Simulation summary

4H-carborundum, nearest-neighbor N_C–N_i pair, 4H polytype, charge 0, Cs symmetry, local vibrational mode: the 4th highest of 5, in a phonon gap by r²SCAN -> share of the mode's kinetic energy (on one of the defect's two N) 0.15, share of the mode's kinetic energy (on the other of the defect's two N) 0.14, share of the mode's kinetic energy (on a Si 1.71 Å from the defect's N, the highest in share of 3 such) 0.12, share of the mode's kinetic energy (on a Si 1.69 Å from the defect's N) 0.12, share of the mode's kinetic energy (on a Si 1.71 Å from the defect's N, the 2nd highest in share of 3 such) 0.09, share of the mode's kinetic energy (on a Si 1.71 Å from the defect's N, the 3rd highest in share of 3 such) 0.09
gallium mononitride (GaN), nearest-neighbor H_i–N_i pair, charge 0, C1 symmetry, local vibrational mode: the 6th highest of 8, mostly of atoms other than the defect's H and N by r²SCAN (remark: may lie within the host's longitudinal optical band) -> share of the mode's kinetic energy (on an N 1.02 Å from the defect's H) 0.63, share of the mode's kinetic energy (on a nearby N) 0.13, share of the mode's kinetic energy (on the defect's H) 0.03, share of the mode's kinetic energy (on a nearby Ga) 0.03
elemental silicon (Si), nearest-neighbor Au_Si–C_i pair, charge -2, Cs symmetry, local vibrational mode: the 2nd highest of 2 by r²SCAN -> share of the mode's kinetic energy (on the defect's C) 0.72, share of the mode's kinetic energy (on a Si 1.82 Å from the defect's C) 0.18, share of the mode's kinetic energy (on a Si 1.85 Å from the defect's C) 0.09, angle of the motion from a ⟨100⟩ direction (for the defect's C) 21 degrees
monoclinic hafnium(IV) oxide, nearest-neighbor C_O–C_O pair, charge -2, at a 4-fold site of O and a 3-fold site of O, C1 symmetry, local vibrational mode: the 2nd highest of 2 by r²SCAN (remark: may lie within the host's longitudinal optical band) -> share of the mode's kinetic energy (on the other of the defect's two C) 0.38, share of the mode's kinetic energy (on one of the defect's two C) 0.32, share of the mode's kinetic energy (on a nearby O, the higher in share of 2 such) 0.08, share of the mode's kinetic energy (on a nearby O, the lower in share of 2 such) 0.06
α-quartz silicon(IV) oxide, nearest-neighbor F_O–V_Si pair, charge -2, C1 symmetry, local vibrational mode: the only one, mainly a stretch of Si-F, in a phonon gap by r²SCAN -> share of the mode's kinetic energy (on the defect's F) 0.49, share of the mode's kinetic energy (on a Si 1.57 Å from the defect's F) 0.41, angle of the motion from the c axis (for the defect's F) 69 degrees
β-trisilicon tetranitride, Mg_Si, charge 0, Cs symmetry, local vibrational mode: the highest of 6, mostly of atoms other than the defect's Mg by r²SCAN (remark: may lie within the host's longitudinal optical band) -> share of the mode's kinetic energy (on an N 1.92 Å from the defect's Mg, the higher in share of 2 such) 0.46, share of the mode's kinetic energy (on an N 1.92 Å from the defect's Mg, the lower in share of 2 such) 0.31, share of the mode's kinetic energy (on a nearby Si, the highest in share of 4 such) 0.05, share of the mode's kinetic energy (on a nearby Si, the 2nd highest in share of 4 such) 0.05, share of the mode's kinetic energy (on a nearby Si, the 3rd highest in share of 4 such) 0.04, share of the mode's kinetic energy (on a nearby Si, the 4th highest in share of 4 such) 0.03